Crystal, Space group, Case, Method, Remark, Result
Al₂Ga₂Se₃Te₃, P2/m, -, optB88-vdW, doubtful: it includes the strain energy of another functional's geometry, E_f -0.46 eV per atom
SrMgO₄, C2, +1.5% (100) biaxial strain, MACE-MPA-0 (machine-learned potential), -, "strain energy per atom 2.845 meV per atom; average in-plane normal stress (+ tensile, − compressive) 2.354 GPa"
Cd₂CoC₁₀N₄O₈H₁₄Cl₄, P1̄, -, r²SCAN, -, E_f -0.68 eV per atom
CrC, Fm3̄m, "biaxially strained by -3% in the (001) plane, cell otherwise fixed", LDA, -, theoretical bandgap 0.00 eV
Ta₃NbO₆, P1̄, uniaxial strain ∥ [100]: +1.2%, PET-OMAD-S (machine-learned potential), -, strain energy per atom 1.292 meV per atom; tension-positive uniaxial stress 2.695 GPa
Zr₂AuNiCu₂In₂, P4̄m2, -, GGA-PBEsol, -, elastic constant C33 173.0 GPa; elastic constant C44 80.94 GPa; Voigt-Reuss-Hill Poisson ratio ν_VRH 0.341; aggregate compressional wave velocity VP 4.585 km s⁻¹; transverse sound velocity vt of the polycrystalline aggregate 2.252 km s⁻¹; ΘD (elastic) 295.6 K
CuAgNi₂Al₂, Amm2, -, LDA, doubtful: it includes the strain energy of another functional's geometry, E_f -0.31 eV per atom
PdAl₆, P4/mmm, -, LDA+SOC, -, density of states N(E) averaged over approximately EF ± 0.2 eV 0.408 states/eV per atom